[r²SCAN on r²SCAN+rVV10 geometries] HfO2(-111) (monoclinic, fluorinated, F coverage 18.3 nm⁻²), surface Hf atom (bonded to 4 O and 4 F; 2.4 Å below the adsorbate-free surface's top heavy atom; one of 3 alike) beside intact adsorbed Sn(NMe2)4, θ = 0.76 nm⁻² (remark: the surface is metastable, as it has a lower form; a bond of the surface opens): net Bader charge of the hafnium atom in the ground state = 2.72 e, Bader charge on Hf in the core-hole state, including the charge of the hole = 2.89 e, CLS_max − CLS_min for Hf 4f7/2 over like atoms (initial state) = 0.19 eV